Calculated properties

crystal  space group  case  theory  remark  result  experiment
Mo1 Se1 Te1  -  atomically thin sheet  PBE  -  electron affinity (EA) 3.86 eV  -
Ge1 Pb3 Se4  -  atomically thin sheet  HSE06@PBE  -  calculated VBM–CBM gap 1.47 eV  -
Co7 Ge6 Hf4  Im-3m  +2.4% equibiaxial strain in (110)  PBEsol  -  mass density 10.79 g/cm^3; mean nearest-neighbour distance 2.473 angstrom; d_min(Co–first shell) 2.368 angstrom; d_max from Co to its first coordination shell 2.539 angstrom; out-of-plane strain normal to (110) -1.382 %  -
BiCrO3  P4mm  -  PBEsol  not the ground state  total magnetic moment per atom 0.60 Bohr magnetons per atom  BiCrO3 (C2/c): saturation moment per atom = 0.01 μB (in a saturating field, approximate weak net moment of antiferromagnet, below 120 K)
Co2 O8 W1 Zr1  Amm2  -  LDA+U  not the ground state  maximum local spin moment 3.010 Bohr magnetons  -
MgAgAs-type ErNiSb  -  -0.75% equibiaxial strain in (001)  PBEsol  doubtful  DOS within ~0.2 eV of E_F 1.583 states/eV per atom; electron spin polarization in an energy window around E_F -82.74 %  -
TiPS4  -  sheet  PBEsol  -  mean nearest-neighbour distance 2.124 angstrom; geometric thickness (center to center of the outermost atoms) 3.870 angstrom; a-axis lattice constant 6.966 angstrom; unit cell dimension b 11.11 angstrom; mean Ti-site bond distance (CN = 6) 2.454 angstrom  -
Co2 Si2 Zr1  I4/mmm  -  PBE  -  cell volume per atom 13.5 Å³ per atom  -
C7 Ge1 Si4  P-6  [11-20]–[1-100] shear strain: +2.25%  PBE+D3  doubtful: the gap is so narrow that the bands may be inverted  hole effective mass m_h* harmonically averaged over directions 0.232 m0  -
Mg1 O7 Zn6  C2/m  [010] axis strained uniaxially by +1.2%  PBEsol  -  d_max from Zn to its first coordination shell 2.155 angstrom; average transverse strain -0.364 %  -
WC-type NbN  P-6m2  -  PBEsol  without LO-TO splitting  top zone-centre optical mode 548 cm^-1  -
monoclinic Nb₆C₅  -  -  PBE  -  DOS within ~0.4 eV of E_F 0.356 states/eV per atom  -
MgFe2O4  I41/amd  +0.8% biaxial strain in the (100) plane  PBEsol  -  lattice constant c 8.676 angstrom; mass density 4.453 g/cm^3; mean nearest-neighbour distance 1.987 angstrom; d_min(Fe–first shell) 1.988 angstrom; d_max from Fe to its first coordination shell 2.066 angstrom; out-of-plane strain normal to (100) -0.725 %  unstrained MgFe2O4 (magnesioferrite, Fd-3m): density = 4.48 g/cm³
Pd3Hg  Pm-3m  -  PBE  -  cell volume per atom 16.7 Å³ per atom  -
Al3 Ga3 Ni2 Pt2  Pm  -  SevenNet-l3i5 (machine-learned potential)  -  bulk elastic modulus 132 GPa  -
CsCl-type CaPd  Pm-3m  -  PBE  doubtful  average band velocity magnitude at E_F 6.521 10⁵ m/s  -
Al1 In1 P2  R3m  -2% equibiaxial strain in (0001)  PBE  -  hole effective mass m_h* harmonically averaged over directions 0.305 m0; energy relative to the unstrained structure 9.196 meV atom⁻¹; half-trace of the in-plane stress tensor (compression negative) -3.214 GPa  -
Ag1 Ga2 Zr6  P-62m  -  SevenNet-0 (machine-learned potential)  -  ΔE_f -0.24 eV atom⁻¹  -
C1 Zr1  Fm-3m  fixed TiC cell  PBE  without LO-TO splitting  top zone-centre optical mode 636 cm^-1  -
Sc1 V1 Zr2  Pmm2  -  PBEsol  -  DOS within ~0.2 eV of E_F 1.205 states/eV per atom; average band velocity magnitude at E_F 2.180 10⁵ m/s; electron spin polarization in an energy window around E_F 5.81 %; maximum local spin moment 1.206 Bohr magnetons  -
Mg5 O6 Zn1  Cmmm  pressurized to 4 GPa  PBEsol  -  hole effective mass m_h* harmonically averaged over directions 0.809 m0  -
Co2 Ir1 Ti1  P4/mmm  -  MACE-MPA-0 (machine-learned potential)  -  cell volume per atom 12.7 Å³ per atom  -
ZnIn2SnO6  P-6m2  at 15 GPa  r2SCAN  -  ΔV/V_0 -7.471 %  -
Al1 Ga1 O3  R32  -  SevenNet-0 (machine-learned potential)  -  ΔE_f -2.44 eV atom⁻¹  -